Compound; System; Method; Remark; Energy of the parent bulk crystal relative to the bulk monoclinic (P21/c) phase [meV per cation]
polar o-phase (Pca21) HfO2 (001) film with 2 layers of metal ions and vacuum on both sides; polar axis c, with 1 × (F⁻ added on the positive face and O replaced by F on the negative face) per 26 Å² cell, faces named by its polarization as cut; one-shot HSE06 on r2SCAN+rVV10 orbitals and geometries; not checked against measurements; 71.9
a free-standing (011) film of 8 cation layers cut from polar orthorhombic (Pca21) Hf0.5Zr0.5O2; polar axis c, Hf and Zr in alternate planes, with 1 H2O taken up on each face per 37 Å² cell; LDA on r2SCAN+rVV10 geometries; not checked against measurements; 43.3